V7Ta6 (R-3m, No. 166), S_i
functional: r²SCAN
Eb of one added S atom: 0.39 eV
relaxation volume of one S interstitial: 17.6 Å³
change in total magnetization of the cell upon insertion of one S atom: 0.00 μB

α-gallium germanium telluride
functional: r²SCAN+D4
density ρ: 5.37 g/cc
energy above the lowest-energy combination of other phases: -3 meV/atom
experiment: density 5.3 g/cm³ (rhombohedral, directly measured, below X-ray density)

AlIr3Sc2(10-12) surface (P-3m1, No. 164)
functional: r²SCAN
workfunction: 4.3 eV

GaIn3P4 (P-43m, No. 215), Ag_In
functional: the study of a defect (r²SCAN, against HSE06's band edges)
defect formation energy (DFE) with EF at the center of the band gap, under defect-favoring growth conditions: 1.66 eV

B33 NiHf(111) surface, spin-restricted
functional: r²SCAN
workfunction: 4.1 eV

vanadium monotelluride (P4/nmm, No. 129)
functional: HSE
theoretical direct band gap: 0.74 eV

Hf7ThO16 (Fm-3m, No. 225)
functional: r²SCAN0
theoretical electronic band gap: 6.2 eV

V3Ca5O12 (Pnma, No. 62)
functional: r²SCAN+U
remark: the magnetic order is undecided
total magnetic moment per atom: 0.1 Bohr magnetons per atom

Sn5Sr3 (Cmcm, No. 63), Co_i
functional: r²SCAN
Eb of one added Co atom: -1.73 eV
relaxation volume of one Co interstitial: 20.0 Å³
change in total magnetization of the cell upon insertion of one Co atom: 0.90 μB

YNbN2 (Pnma), (011) surface
functional: r²SCAN
surface energy: 1.9 J/m2

RbP3O8 (Pc), (010) surface
functional: r²SCAN
surface energy: 0.7 J/m2

VTi4O8 (P1, No. 1)
functional: r²SCAN+U+rVV10
atomic volume: 11 Å³ per atom

β-gallium sesquioxide (C2/m, No. 12), Al_i
functional: a hydrogen-like model (on r²SCAN's band mass)
remark: a hydrogen-like estimate
EC − ED (DD-RSH-CAM): 0.03 eV

FeAsSe (P21/c)
functional: r²SCANh
formation energy from the elements: -0.1 eV atom⁻¹

Sn4Na2O9 (P-3c1, No. 165)
functional: r²SCAN
density ρ: 5.97 g/cc
energy above the lowest-energy combination of other phases: 65 meV/atom
cohesive energy Ec: 4.54 eV atom⁻¹

Zr4C3O(101) surface (C2/m, No. 12)
functional: r²SCAN
workfunction: 2.7 eV

Ni4Hf3Ge2Si2 (Immm, No. 71)
functional: r²SCAN
formation energy from the elements: -0.8 eV atom⁻¹

NiZnGa (I4/mmm)
functional: r²SCAN+rVV10
density ρ: 8.13 g/cc
cohesive energy Ec: 3.45 eV atom⁻¹
electronic density of states at the Fermi level N(EF): 0.436 per eV per atom

SnSc3B (Pm-3m, No. 221)
functional: r²SCAN
formation energy from the elements: -0.7 eV atom⁻¹

W8HfLu7O32 (P1, No. 1)
functional: r²SCAN+U
remark: the magnetic order is undecided
total magnetic moment per atom: 0.2 Bohr magnetons per atom

Zn3Ir4Si (Im-3m, No. 229)
functional: r²SCAN
total magnetic moment per atom: 0.0 Bohr magnetons per atom

Al2CS (I-42d, No. 122)
functional: r²SCAN
electronic contribution to the dielectric constant from r2SCAN: 6.02

PbSr3O4(210) surface (Pm-3m, No. 221)
functional: r²SCAN
surface energy: 0.8 J/m2

potassium calcium fluorocarbonate (P-6m2, No. 187)
functional: RPA on RPBE's orbitals, for r²SCAN's lowest face
surface energy γ (RPA): 0.50 J/m2